Simulation summary

According to GW (G₀W₀@PBE), AlN (at 2 GPa) has a theoretical smallest direct gap of 5.893 eV. Measurements on AlN (wurtzite, P63mc) at ambient pressure find a band gap of 6.0 eV (300 K). According to DFT-LDA, Ba2Mg4Sb3As (Cm) has an energy of formation of -0.85 eV/atom.